| crystal | case | functional | remark | result |
|---|---|---|---|---|
| Al(111) (clean surface) | C atom (in C11H10Co2O5; bonded to H, C and 2 Co) of the adsorbed product of the step CCTBA → CO* + C11H10Co2O5* (CCTBA dissociates at its Co-C bond), coverage 0.91 per nm² | r²SCAN ΔSCF on r²SCAN+rVV10 geometries | not checked against measurements; the product may have lower forms | initial-state part of the C 1s shift (relative to C bonded to H, C and 2 Co in gaseous CCTBA, after adding the adsorbate-free surface's work function) 0.03 eV |
| bare Ir(111) | C atom (in C6H18HfN3; bonded to 3 H and N; C-N 1.45 Å) of the adsorbed product of the step Hf(NMe2)4 → Hf(NMe2)3* + NMe2*, coverage 0.98 per nm² | r²SCAN ΔSCF on r²SCAN+rVV10 geometries | not checked against measurements; the product may have lower forms | initial-state part of the C 1s shift (relative to C bonded to 3 H and N in gaseous Hf(NMe2)4, a mean over 8 such atoms, after adding the adsorbate-free surface's work function) 1.89 eV |
| hydroxylated hexagonal La₂O₃(0001) (10.0 OH/nm²) | C atom (in C4H12N2Ti; bonded to 3 H and N; one of 4 alike) of the adsorbed product of the step O-H* + O-Ti(NMe2)3* → (O)2Ti(NMe2)2* + HNMe2 (earlier: Ti(NMe2)4 binds at O-H and loses NMe2 as HNMe2), coverage 0.83 per nm² | r²SCAN ΔSCF on r²SCAN+rVV10 geometries | not checked against measurements; one of several forms of this termination; the surface is metastable, as it has a lower form; the product may have lower forms | initial-state part of the C 1s shift (relative to C bonded to 3 H and N in gaseous Ti(NMe2)4, a mean over 8 such atoms) -0.33 eV |
| clean TiN(100) surface | C atom (in C12H29N3Ta; bonded to 3 H and C; one of 7 alike) of the adsorbed product of the step Ta(NtBu)(NEt2)3 → Ta(NtBu)(NEt2)2* + NEt2*, coverage 0.86 per nm² | r²SCAN ΔSCF on r²SCAN+rVV10 geometries | not checked against measurements; the product may have lower forms | initial-state part of the C 1s shift (relative to C bonded to 3 H and C in gaseous Ta(NtBu)(NEt2)3, C-C 1.53 Å, after adding the adsorbate-free surface's work function) 0.72 eV |
| hydroxylated α-Al2O3(0001), with 15.3 bridging OH per nm² | C atom (in a molecule with no bond to the surface; bonded to H, O and C) of intact adsorbed benzaldehyde, coverage 0.73 per nm² | r²SCAN ΔSCF on r²SCAN+rVV10 geometries | not checked against measurements | initial-state part of the C 1s shift (relative to C bonded to H, O and C in gaseous benzaldehyde) 0.06 eV |
| Ru(0001)-p(2×2)-O (θ = 1/4, hcp sites) | C atom (bonded to 3 H and Al; one of 2 alike) of intact adsorbed AlMe2(OiPr), coverage 0.99 per nm² | r²SCAN ΔSCF on r²SCAN+rVV10 geometries | not checked against measurements | initial-state part of the C 1s shift (relative to C bonded to 3 H and Al in gaseous AlMe2(OiPr), after adding the adsorbate-free surface's work function) 0.01 eV |